Simulation summary

Crystal, Space group, System, Method, Remark, Result
Zr2TiNi4Sb4, I-42m, "Bi substituting for Sb (site 1 of 2), 1 in 12", LDA, -, calculated largest eigenvalue gap in the neighborhood of the Fermi level 0.457 eV; calculated ε(lowest unoccupied) − ε(highest occupied) 0.457 eV
Eu2NiCuAl4, Pm, -, PBEsol, -, DOS near EF (about ±0.4 eV) 2.030 states/eV per atom; spin polarization around the Fermi energy 75.86 %; maximum spin magnetic moment on a single atom 6.724 μB
BeHgS2, P-4m2, "In substituting for Hg, 1 in 8", HSE06, doubtful: it includes the strain energy of another functional's geometry, substitution energy 0.7 eV
(100)-oriented Ru3CoAl4 surface, I4/mmm, 4.2 Å film, HSE06, -, DOS near EF (about ±0.2 eV) 0.313 states/eV per atom; spin polarization around the Fermi energy 21.37 %; maximum spin magnetic moment on a single atom 1.808 μB